With rev-vdW-DF2//r2SCAN+rVV10, we obtain for the reaction H* + H* → H2(g) (recombinative desorption) with one atom from each of two neighbouring top atoms that aren't dimerised (SiH-H and SiH-H) on H-covered Si(001)-2×1, strained by +3.0% in its plane (2.51 nm² cell) (remark: r2SCAN+rVV10 missed its lab check on barriers; a lower path may exist) an activation energy Ea of 2.62 eV and a reverse reaction barrier relative to the adsorbed product state of 2.42 eV.